DFT (PBEsol) run on Pb7Se3Te4 (space group Cm), neutral Se vacancy (site 2 of 3), 42-atom cell, from the pure elements finished: formation energy E_f = 2.25 eV
AM05 run on Fe5Sn (space group P-3m1), neutral Sn on the Fe site (next to 8 Fe and 3 Sn), supercell of 36 atoms, under tin-rich conditions (remark: doubtful: it includes the strain energy of another functional's geometry) finished: formation energy E_f = 1.98 eV
hybrid DFT (HSE06) run on SrIr2In2 (space group P4/nmm), neutral In on the Ir site (4-fold site), 30-site supercell, all Δμ = 0 relative to the elemental phases (remark: doubtful: it includes the strain energy of another functional's geometry) finished: formation energy E_f = 0.23 eV
SOGGA run on URh2Si2 (space group Fmmm), neutral U vacancy, 30-atom cell, from the pure elements (remark: doubtful: it includes the strain energy of another functional's geometry) finished: formation energy E_f = 3.41 eV
r²SCAN+SOC run on HfTi7N4 (space group Imm2), neutral vacant N site (site 2 of 3), 36-site supercell, all Δμ = 0 relative to the elemental phases (remark: doubtful: it includes the strain energy of another functional's geometry) finished: formation energy E_f = 4.59 eV
optB88-vdW run on Ca4HfNb3N8 (space group R-3m), neutral H interstitial, 32-atom cell, from the pure elements (remark: doubtful: it includes the strain energy of another functional's geometry) finished: formation energy E_f = 1.22 eV
MACE-MPA-0 (machine-learned potential) run on Co2PtNi2Al5 (space group P4mm), neutral vacant Al site (next to 8 Co), 40-site supercell, all Δμ = 0 relative to the elemental phases finished: formation energy E_f = 3.09 eV
DFT (r2SCAN) run on MgPb3S3Se (space group P1), neutral vacant Pb site (site 2 of 3), 32-site supercell, all Δμ = 0 relative to the elemental phases finished: formation energy E_f = 2.52 eV
DFT (LDA) run on CaSc2Cu9 (space group C2/m), neutral Sc vacancy, 36-atom cell, from the pure elements (remark: doubtful: it includes the strain energy of another functional's geometry) finished: formation energy E_f = 2.53 eV
MACE-MPA-0 (machine-learned potential) run on BaYMn4P4 (space group P4/mmm), neutral Ba on the Y site, 40-site supercell, all Δμ = 0 relative to the elemental phases finished: formation energy E_f = 2.30 eV
SevenNet-0 (machine-learned potential) run on Ga4PAs2Sb (space group P-4m2), neutral Ga vacancy (next to 2 As and 2 Sb), 32-atom cell, from the pure elements finished: formation energy E_f = 1.28 eV
MACE-MPA-0 (machine-learned potential) run on NbWCrMn (space group F-43m), neutral vacant Mn site, 32-site supercell, all Δμ = 0 relative to the elemental phases finished: formation energy E_f = 2.70 eV
DFT (PBEsol) run on ScPdGa4 (space group P2_1/m), neutral Pd on the Ga site (6-fold site), 24-site supercell, all Δμ = 0 relative to the elemental phases finished: formation energy E_f = -1.00 eV
DFT (PBEsol) run on MgScPd4Ga2 (space group R-3m), neutral Sc vacancy, 32-atom cell, from the pure elements finished: formation energy E_f = 2.69 eV
DFT (r2SCAN) run on Y2Co2Ga (space group P4/mbm), neutral Co on the Ga site, 30-site supercell, all Δμ = 0 relative to the elemental phases finished: formation energy E_f = 1.77 eV
DFT (PBEsol) run on Ca2LaGa6 (space group P-31m), neutral vacant Ga site, 54-site supercell, all Δμ = 0 relative to the elemental phases finished: formation energy E_f = 1.84 eV